| Formula | Symmetry | Method | Result |
|---|---|---|---|
| tetragonal AgF4La | P4/mmm | r2SCAN | bulk modulus 74 GPa |
| Zn8Ge4Si4SbP15 | P1 | r²SCANh | energy of formation -0.32 eV per atom |